Calculated properties

PBEsol predicts that cubic Si2GeN4 (Fd-3m, No. 227) has a theoretical density of 4.988 g cm⁻³, an average distance from each atom to its closest neighbor of 1.872 Å, a cell length a of 7.896 Å, a Si–neighbour distance averaged over the 4 closest atoms of 1.888 Å and a Ge–neighbour distance averaged over the 4 closest atoms of 1.866 Å.
PBEsol gives monoclinic WMo (P2/m, No. 10) a ΔEf of 0.0 eV atom⁻¹.